Simulation summary

At the SevenNet-l3i5 (machine-learned potential) level, Cu12In3Sn in P4/mmm shows a volume of 14 Å³/atom.
At the DFT (r2SCAN) level, HgSnSTe in I-4m2 (on the lattice of PbSnSTe) shows a reflectance at 589 nm of 52.52 %, a refractive index at 589 nm of 3.725, an extinction coefficient at 589 nm of 3.010, a refractive index at 193 nm of 1.305 and an extinction coefficient at 193 nm of 1.452.
At the AM05 level, MgLaNi2As2 in P-3m1 shows a density of states within about 0.2 eV of the Fermi level of 0.517 states/eV per atom.
According to r2SCAN+rVV10, NbMn2Te6 in C2/m, No. 12 (at the lattice parameters of NbTi2Te6) has a theoretical band gap of 0.0 eV.
At the DFT (r2SCAN) level, Ti2V2CN3 in Cmmm, No. 65 (+1.2% [001] uniaxial strain) shows a density of states within about 0.2 eV of the Fermi level of 0.491 states/eV per atom, an energy relative to the unstrained cell of 1.781 meV/atom and a uniaxial stress, positive in tension of 5.757 GPa.
At the DFT-LDA level, GaB3N2As2 in Pmm2, No. 25 (remark: doubtful: it relaxed to a cell whose proportions differ from the given one's by over 8%) shows a theoretical band gap of 0.0 eV.
At the hybrid DFT (HSE06) level, W2MoSe2Te4 in P3m1, No. 156 shows a theoretical smallest direct gap of 0.634 eV.
At the DFT (PBEsol) level, Ir3Fe3Cu2 in Cmmm (-1.2% biaxial strain in the (001) plane) shows a magnetic moment of 1.1 μB/atom.
According to PET-OMAD-S (machine-learned potential), CsAgBr2 in P4/nmm, No. 129 has a formation energy of -1.2 eV/atom.
According to HISS, ScCu2O4 in I41/a, No. 88 has a magnetic moment of 0.1 μB/atom.
According to DFT (PBEsol), MgCdAgInS4 in Cm has a median energy of the optical transitions of 5.165 eV.
At the r2SCAN+D3(BJ) level, HfTiSe2Te2 in Cm shows a lattice constant a of 14.35 Å, a lattice constant b of 3.759 Å, a lattice constant c of 6.528 Å, a density of 6.672 g/cm³, a mean distance to the nearest neighbour of 2.655 Å and a β of the conventional cell of 115.3 °.